Computed values

## 4H-silicon carbide, Sc–Sc complex (ScSi–ScSi), 4H polytype, charge -1, spin 1/2, on the quasi-cubic site of Si and the quasi-cubic site of Si, about C1 symmetry, nucleus: Sc with 4 C at 2.09 to 2.13 Å, part of the defect, 2.12 Å from the atom with the most spin
DD-PBE0 on HSE06 geometries results
remark: not checked against measurements; the sign means little, as η is near 1
scandium-45 quadrupole coupling constant (QCC): -11.8 MHz